DFT results

MoRu2 (P63/mmc)
functional: MACE-MPA-0 (machine-learned potential)
formation energy: 0.06 eV per atom

PtPdTe3S (P3m1, trigonal)
functional: rVV10
formation energy: -0.31 eV per atom

ZrMoSi (Pnma)
functional: PET-OMat-S (machine-learned potential)
formation energy: -0.72 eV per atom

MnS6F2 (C2/m), sheet, 1 layer
functional: r2SCAN+rVV10
remark: not the ground state
formation energy: -0.77 eV per atom

IrPd2Te6 (P-31m, trigonal)
functional: hybrid DFT (HSE06)
remark: doubtful: it includes the strain energy of another functional's geometry
formation energy: -0.42 eV per atom

Ge2SiN4 (R3m, rhombohedral)
functional: SevenNet-0 (machine-learned potential)
formation energy: -0.28 eV per atom

Mo2VSe6 (Cm, monoclinic)
functional: r2SCAN+D3(BJ)
formation energy: -0.75 eV per atom

TiPd2Zn (I4/mmm)
functional: DFT (r2SCAN)
formation energy: -0.64 eV per atom

ordered GeS0.25Se0.5Te0.25 (Pm, monoclinic)
functional: OFR2
remark: doubtful: it includes the strain energy of another functional's geometry
formation energy: -0.16 eV per atom

Cd3Y3Au2Ag (P-62m, hexagonal)
functional: SCAN
remark: doubtful: it includes the strain energy of another functional's geometry
formation energy: -0.76 eV per atom

Lu5ScIrO12 (P1)
functional: mBEEF
remark: doubtful: it includes the strain energy of another functional's geometry
formation energy: -3.18 eV per atom

CuBSTe (I212121, orthorhombic)
functional: PBEsol+D3(BJ)
remark: doubtful: it includes the strain energy of another functional's geometry
formation energy: -0.06 eV per atom

BaMgAu2Cd (C2, monoclinic)
functional: SG4
remark: doubtful: it includes the strain energy of another functional's geometry
formation energy: -0.49 eV per atom

YFe4P12 (Im-3)
functional: MACE-MPA-0 (machine-learned potential)
formation energy: -0.60 eV per atom

Ti3PN (Cmcm, orthorhombic)
functional: BEEF-vdW
remark: doubtful: it includes the strain energy of another functional's geometry
formation energy: -1.37 eV per atom

ordered TaW0.2Mo0.8 (P4/mmm, tetragonal)
functional: SevenNet-l3i5 (machine-learned potential)
formation energy: -0.22 eV per atom